DFT results

r²SCAN+rVV10 with HSE06 band edges predicts that the tetragonal WSi₂(001)/tetragonal AgLaOS(001) contact (remark: this method failed a lab check: a barrier's change between two metals on one substrate) has an E_c − E_F at the interface of 0.969 eV and an E_F − E_v at the interface of 1.42 eV.
r²SCAN+rVV10 with HSE06 band edges predicts that the hexagonal YSi₂(10-10)/SiC(110) [F-43m] contact (remark: this method failed a lab check: a barrier's change between two metals on one substrate) has an E_c − E_F at the interface of 0.552 eV and an E_F − E_v at the interface of 1.67 eV.
r²SCAN+rVV10 with HSE06 band edges gives P63/mmc Mg(0001) on R-3 La4Ti3O12(0001) (remark: this method failed a lab check: a barrier's change between two metals on one substrate) an E_c − E_F at the interface of 0.329 eV and an E_F − E_v at the interface of 4.17 eV.
r²SCAN+rVV10 with HSE06 band edges predicts that Re(0001) in contact with Si-ended La₂SiO₅(010) (X1 oxyorthosilicate type) has an E_c − E_F at the interface of 2.24 eV.
r²SCAN with HSE06 band edges gives Ge(110) covered by Zr an E_c − E_F at the interface of 0.622 eV and an E_F − E_v at the interface of 0.0303 eV.
r²SCAN+rVV10 with HSE06 band edges predicts that the hexagonal Tb(10-10)/bixbyite-type Pr₂O₃(100) contact (remark: this method failed a lab check: a barrier's change between two metals on one substrate; 4f levels left out) has an E_c − E_F at the interface of 0.433 eV and an E_F − E_v at the interface of 4.61 eV.
r²SCAN+rVV10 with HSE06 band edges gives the face-centered cubic Pt(111)/4H SiC(11-20) contact (remark: this method failed a lab check: a barrier's change between two metals on one substrate) an E_c − E_F at the interface of 2.07 eV and an E_F − E_v at the interface of 1.07 eV.
r²SCAN+rVV10 with HSE06 band edges predicts that the hexagonal WC(10-10)/tetragonal MgH₂(100) contact (remark: this method failed a lab check: a barrier's change between two metals on one substrate) has an E_c − E_F at the interface of 0.887 eV and an E_F − E_v at the interface of 3.99 eV.
r²SCAN+rVV10 with HSE06 band edges gives Pm-3m BaNbO3(110) on I-42d CuInSe2(110) (remark: this method failed a lab check: a barrier's change between two metals on one substrate) an E_c − E_F at the interface of -0.667 eV and an E_F − E_v at the interface of 1.41 eV.
r²SCAN+rVV10 with HSE06 band edges predicts that the orthorhombic NiGe(001)/cubic CdTe(100) contact (remark: this method failed a lab check: a barrier's change between two metals on one substrate) has an E_c − E_F at the interface of 0.643 eV and an E_F − E_v at the interface of 0.648 eV.
r²SCAN+rVV10 with HSE06 band edges predicts that the tetragonal TaMoN(001)/cubic CdS(110) contact, coincidence cell 2 (remark: this method failed a lab check: a barrier's change between two metals on one substrate) has an E_c − E_F at the interface of -0.130 eV and an E_F − E_v at the interface of 2.24 eV.
r²SCAN with HSE06 band edges predicts that Si(110) covered by Mo₃Si has an E_c − E_F at the interface of 0.523 eV and an E_F − E_v at the interface of 0.596 eV.
r²SCAN+rVV10 with HSE06 band edges gives Mo(110) in contact with Ta₂O₅(100) (B-type pentoxide type) an E_c − E_F at the interface of 1.03 eV.
r²SCAN+rVV10 with HSE06 band edges gives the Mn5Si3-type Ti₅Si₃(0001)/orthorhombic Al₂TiO₅(011) contact (remark: this method failed a lab check: a barrier's change between two metals on one substrate) an E_c − E_F at the interface of 0.499 eV and an E_F − E_v at the interface of 4.22 eV.
r²SCAN+rVV10 with HSE06 band edges predicts that the tetragonal CoPt(100)/rhombohedral MgAl₂Se₄(0001) contact (remark: this method failed a lab check: a barrier's change between two metals on one substrate) has an E_c − E_F at the interface of 0.486 eV and an E_F − E_v at the interface of 1.47 eV.
r²SCAN+rVV10 with HSE06 band edges gives the face-centered cubic Pb(100)/tetragonal SmSF(001) contact (remark: this method failed a lab check: a barrier's change between two metals on one substrate; 4f levels left out) an E_c − E_F at the interface of -0.0718 eV and an E_F − E_v at the interface of 2.11 eV.